Simulation summary

mBEEF gives V_{Ni}^{0} in Fe3Ni (R-3m) (32-atom supercell) a mean density of states in a window of roughly ±0.4 eV centred on E_F of 0.670 states/eV per atom, a spin polarization near the Fermi level of -58.36 %, a total magnetization of the cell of 71.81 μB and a maximum local spin moment of 2.827 μB.